Computed values

SrCoF4 (Ama2) was studied in r2SCAN+U, where its atomic volume equals 14 Å³/atom.

Within r2SCAN+rVV10, Fr3Cu2Br7 (I4/mmm) is found to have an optical absorption per unit volume of a small spherical particle in water between 400 and 700 nm of 4.1 μm²/μm³ and an optical absorption per unit volume of a small spherical particle in water between 700 and 1350 nm of 22 μm²/μm³.

Within r2SCAN shifted to the HSE06 gap, weberite-type Nd3NbO7 (Pnma) (remark: 4f levels left out) is found to have a direct absorption onset at α = 1 μm⁻¹ of 4.75 eV, a calculated energy difference ΔE (absorption onset minus band gap) of 0.27 eV, a direct absorption onset at α = 10 μm⁻¹ of 5.22 eV, a direct optical absorption coefficient α at λ = 589 nm of 0.00 per μm and an ideal PCE at 0.5 μm absorber thickness (direct transitions only) of 0.0 %.

Ra2AlAmO5 (P21) was studied in r²SCAN, where its occupation n_2p per O atom equals 5.1 and its centre of gravity of the occupied O 2p states with respect to the top of the valence band equals -3.96 eV.